First-principles data

B₅P₂AsBi₂ (P1, #1); DFT-HSE06; calculated energy gap 1.3 eV
GaAlSe3 (R3c), (11-20) surface, 12.9 Å film; DFT-HSE06 (remark: doubtful: the cells may differ in a second way, such as a distortion that only some of them made, so their differences needn't come from the stated change); calculated energy gap 1.8 eV
Au4AgIn (C2/m); WC; calculated energy gap 0.0 eV
Ti4PtZn (P4/mmm), (101) surface, 8.9 Å film; DFT-HSE06; calculated energy gap 0.0 eV
Al₂BP₂As (112̄0) (P3m1, #156), thickness t = 5.5 Å; PBEsol+D3(BJ); calculated energy gap 0.0 eV
HfZrV2S8 (C2/m); DFT-r2SCAN (remark: doubtful: the cells may differ in a second way, such as a distortion that only some of them made, so their differences needn't come from the stated change); calculated energy gap 0.0 eV
OsAl, (110) slab, thickness of about 11 Å, with substitution of the outermost Os by Ru; DFT-HSE06; calculated energy gap 0.0 eV
FeRuPd₆Ni₄ (C2/m, #12); HSE12; calculated energy gap 0.0 eV